DFT results

Calculations on O migration by the interstitial mechanism in TiAl3 (I4/mmm) with r2SCAN+rVV10 on rescaled r2SCAN geometries (remark: not checked against measurements) yield a diffusion barrier in the (001) plane without zero-point correction of 0.32 eV and an E_m in the (001) plane (incl. r2SCAN ZPE) of 0.32 eV.